Computed values

formula  system  functional  remark  ¹⁷O quadrupolar coupling constant C_Q [MHz]
amorphous InGaZnO4 with a low mass density of 5.24 g cm⁻³  O atom (bonded to 1 In, 1 Ga and 2 Zn; 2.77 Å from the defect) at an O vacancy holding two H (charge 0; as two H on metals; the missing O was bonded to 2 In and 1 Ga; nearest metals Ga at 1.8 Å, In at 2.3 Å, In at 2.4 Å, Ga at 3.2 Å and Ga at 3.4 Å)  HSE06 on r²SCAN geometries  such values missed their lab check; a learned potential made the glass  4.93